According to DFT (r2SCAN), TlCuCd2Sb2Se4S2 [I-42m, No. 121] has an E_form of -0.47 eV/atom.